DFT results

When CoAg2 (P-3m1) is calculated with TPSS (remark: not the ground state; doubtful: it includes the strain energy of another functional's geometry), the formation energy is 0.33 eV atom⁻¹. When α-bismuth(III) oxide (P2_1/c) is calculated with MACE-MPA-0 (machine-learned potential), the formation energy is -1.39 eV atom⁻¹. Experimentally, it has a formation enthalpy of -578 kJ/mol (298 K).